Calculated properties

## MeNH2 adsorbed on α-cristobalite SiO2(101) with 2.4 OSiMe3 and 2.4 OH per nm², coverage 0.61 per nm², intact
r2SCAN+rVV10 results
remark: distant slab atoms move, so it may depend on the cell's size; one of several forms of this termination
closest H···N hydrogen-bonding contact, surface O-H as donor: 1.62 angstrom
largest change in nitrogen-hydrogen bond length on adsorption: 0.005 angstrom
largest change in carbon-nitrogen bond length on adsorption: 0.004 angstrom
largest change in carbon-hydrogen bond length on adsorption: -0.002 angstrom